rev-vdW-DF2 run on COOH adsorbed on Ru(0001) already carrying 5.9 CH3 adsorbates per square nanometre, 1.02 nm² cell finished: shortest bond from adsorbate O to surface Ru = 2.19 Å, shortest bond from adsorbate C to surface Ru = 2.02 Å, longest O-C bond length within the adsorbate = 1.36 Å, O-H bond length within the adsorbate = 0.98 Å